- Sn9Si (R3m), Al substituting for Sn (site 1 of 9), 11.1% Al: DFT (r2SCAN) density of states within about 0.4 eV of the Fermi level 0.247 states/eV per atom
- Au2Cu2In3Sn (P3m1): DFT-LDA density of states within about 0.4 eV of the Fermi level 0.392 states/eV per atom
- SnSi$_{2}$CGe$_{2}$ (P1, triclinic), substitutional Bi impurity at the Sn site (next to 2 C and 2 Ge), 1 of 6 replaced: DFT-LDA density of states within about 0.4 eV of the Fermi level 0.140 states/eV per atom
- In3Al3N4P2 (P3m1), Ge substituting for Al (next to 3 N), 11.1% Ge: DFT-LDA density of states within about 0.4 eV of the Fermi level 0.091 states/eV per atom
- Pt$_{5}$InP (P4/mmm, tetragonal), substitutional Al impurity at the In site, 1 of 4 replaced: DFT (PBE) density of states within about 0.4 eV of the Fermi level 0.246 states/eV per atom
- ThGeSe (I4/mmm, tetragonal), substitutional Cl impurity at the Se site, x_Cl = 10%: DFT (PBEsol) density of states within about 0.4 eV of the Fermi level 0.258 states/eV per atom
- Ti$_{2}$CN (Pmmn, orthorhombic), substitutional Pb impurity at the Ti site (next to 2 C and 4 N), x_Pb = 6.25%: r2SCAN+SOC density of states within about 0.4 eV of the Fermi level 0.302 states/eV per atom
- Fe$_{8}$CN (Fm-3m, cubic): AM05 density of states within about 0.4 eV of the Fermi level 1.057 states/eV per atom, spin polarisation near the Fermi level -37.99 %, largest spin moment on one atom 2.766 μB